First-principles data

compound & symmetry & system & observed & theory & remark & result \\
\hline
trigonal BeCdSeTe & P3m1 & - & - & HSE & - & theoretical lowest direct band-gap energy E_dir 1.292 eV \\
Al3P2As & Imm2 & - & - & GGA-PBEsol & - & polycrystalline longitudinal sound velocity 7.024 km/s; polycrystalline shear wave velocity 3.920 km/s; Debye temperature ΘD from the average sound velocity 469.1 K \\
monoclinic Li2Pb2S3 & C2/m & - & - & HSE & without LO-TO splitting & highest phonon wavenumber at q = 0 (without LO–TO splitting) 390 cm⁻¹ \\
WRu3 & P4/mmm & - & - & PET-MAD-S 1.6 (machine-learned potential) & - & incompressibility 269 GPa \\
hexagonal FeGe & P6/mmm & -1.5% biaxial strain in the (10-10) plane & - & MACE-MPA-0 (machine-learned potential) & - & total energy per atom referenced to zero strain 5.678 meV/atom; average in-plane normal stress (+ tensile, − compressive) -4.435 GPa \\
rhombohedral AsCdSe3 & R-3 & - & - & rVV10 & - & lowest optical phonon frequency at Γ (imaginary shown as negative) 31.04 cm⁻¹ \\
hexagonal Ru3Zn & P-6m2 & (10-10) biaxial strain, ε = +2% & - & SCAN+rVV10 & - & N(E) within ~0.2 eV of EF 0.527 states/eV per atom; Fermi-surface average of vF 5.282 10⁵ m/s \\
tetragonal ordered In0.5Al0.5P & P-4m2 & (100) biaxial strain, ε = +1.5% & In0.5Al0.5P (alloy, F-43m): smallest direct gap 2.61 eV (film, 6e+17 carriers per cm³, p-type cladding layer in laser structure, photoreflectance) & HSE & - & theoretical band gap 2.0 eV \\
tetragonal AuFORa & P4/nmm & - & - & r²SCAN & - & formation energy from the elements -1.9 eV per atom \\
orthorhombic Ba6Cd2In3Na & Immm & (010) biaxial strain, ε = +1% & - & PET-OMAD-S (machine-learned potential) & - & total energy per atom referenced to zero strain 0.539 meV/atom; average in-plane normal stress (+ tensile, − compressive) 0.222 GPa \\
orthorhombic H4PtSr & Immm & - & - & SevenNet-0 (machine-learned potential) & - & volume per atom 13 A^3/atom \\
orthorhombic Ba3GeO2S3 & Cmm2 & - & - & MACE-MPA-0 (machine-learned potential) & - & highest Γ-point phonon frequency of the simulation cell 645.5 cm⁻¹ \\
monoclinic ordered SiS0.5Se1.5 & C2 & using the Ge2SSe3 cell parameters & - & HSE & - & theoretical lowest direct band-gap energy E_dir 3.517 eV \\
SnPtSSe3 & P3m1 & - & - & r2SCAN+D3(BJ) & - & lowest optical phonon frequency at Γ (imaginary shown as negative) 24.75 cm⁻¹ \\
In5P3Sb2 & R3m & - & - & GGA-PBEsol & without LO-TO splitting & highest phonon wavenumber at q = 0 (without LO–TO splitting) 307 cm⁻¹ \\
trigonal Al6As2PSb3 & P3m1 & - & - & PET-OMat-S (machine-learned potential) & - & c44 27.09 GPa; Poisson's ratio (Voigt–Reuss–Hill average) 0.268; theoretical Vickers hardness (Hv, empirical model) 4.798 GPa; polycrystalline longitudinal sound velocity 5.184 km/s; polycrystalline shear wave velocity 2.920 km/s; Debye temperature ΘD from the average sound velocity 325.3 K \\